Calculations on a (11-20) slab of calcium mercury iodide CaHgI2 (space group R-3m) (film 15.4 angstroms in thickness) with LDA yield an ionization potential of 6.17 eV. Calculations on a SrMg2P2O8(10-11) slab (space group P-3) (film 11.8 angstroms in thickness) with rMS-RPBEl yield an ionization potential of 6.27 eV.